Calculated properties

a free-standing (0001) film of 8 cation layers cut from α (corundum, R-3c) Al2O3, indexed on a 4.8 × 4.8 × 13.0 Å cell, with 1 × (O added as a peroxide) on each face per 20 Å² cell; r2SCAN+rVV10 (remark: not checked against measurements; the k-mesh can miss a band edge); electron affinity from the bulk CBM, averaged over both surfaces: 0.40 eV
fluorinated wurtzite ZnO(10-10), with 11.9 F per nm²; r2SCAN ΔSCF on r2SCAN+rVV10 geometries (remark: its lab check passed, but had no case like this; the surface is metastable, as it has a lower form); vacuum-referenced O 1s XPS binding energy of the interior component at a depth of roughly 6 Å (calibrated to a single measured peak): 537.17 eV